Simulation summary

Mg4Zn2O5Cl (Cm) (close pair) was studied in DFT-PBE (remark: doubtful: the cells may differ in a second way, such as a distortion that only some of them made, so their differences needn't come from the stated change), where its shortest distance between the two Cl atoms equals 3.337 Å.
Within DFT-PBE, Mg6Zn6S5ClSe6 (Cm) (two widely spaced dopants) is found to have a shortest distance between the two Cl atoms of 6.664 Å.